Formula  Symmetry  Theory  Result
Cs1 H4 Na2 Rb1  No. 99  DFT-r2SCAN  ρ$_{calc}$ 2.58 g/cm^3; E$_{hull}$ (compound itself excluded from the hull) 12 meV per atom; cohesive energy (E$_{coh}$) 1.88 eV per atom
Bi1 Cs1 F6  No. 148  DFT-HSE06  calculated E$_{g}$ 5.7 eV
Ga1 Ge1 Mn2 Ni4  No. 123  DFT-r2SCAN  average volume per atom 12 Å³ per atom
Be5 N4 Sr1  No. 82  DFT-r2SCAN  ρ$_{calc}$ 3.88 g/cm^3; cohesive energy (E$_{coh}$) 5.06 eV per atom
Au1 F4 Tl1  No. 140  DFT-HSE06  formation energy -1.5 eV per atom
Sb4 Te3  No. 166  DFT-PBE  formation energy -0.1 eV per atom
FeOCl·2H$_{2}$O  No. 4  DFT-PBE  calculated minimum vertical gap between the valence and conduction bands 1.36 eV
HfW2O8  P-3m1  DFT-PBE  calculated E$_{g}$ 3.7 eV